First-principles data

- YFePd6 in P4/mmm: DFT-r2SCAN (remark: metallic, and in good metals electrons carry most of the heat) ratio of bulk to shear moduli (K/G) 2.80, speed of longitudinal sound waves 4.74 km/s, shear-wave speed cs 2.33 km/s, average acoustic velocity 2.61 km/s, T_Debye 310 K, glass limit of κ_lat 0.83 W/(m K)
- SrPtAuGa₂ in P4/nmm, no. 129: DFT-r2SCAN stiffness matrix element C11 129 GPa, stiffness matrix element C12 56.4 GPa, stiffness matrix element C13 88.3 GPa, stiffness matrix element C33 121 GPa, stiffness matrix element C44 29.5 GPa, stiffness matrix element C66 10.4 GPa
- La₆In₂Ga in P6̄2m, no. 189: DFT-r2SCAN B0 41 GPa
- InTe₅ in Cm, no. 8: r2SCAN+rVV10 unscreened Drude plasma energy 4.92 eV, unscreened plasma energy (minimum over polarisation directions) 3.96 eV, lowest plasmon energy 16.67 eV, localized surface plasmon resonance quality factor −ε1/ε2 at 633 nm 0.76, absorptance averaged over the solar spectrum in the opaque limit 25 %, visible light transmittance of a 10 nm film 16 %